Computed values

| Formula | Space group | Functional | Result |
|---|---|---|---|
| Ti3Nb3Ir2 | Pmm2, #25 | DFT-PBEsol | minimum optical phonon frequency ω_min at the Γ point (imaginary modes negative) 118.0 cm^-1; EPC constant λ 0.421; electron mean free path λ (300 K) 4.174 nm |
| CdHg3SSe3 | Pm, #6 | PET-MAD-S 1.6 (machine-learned potential) | enthalpy of formation -0.38 eV/atom |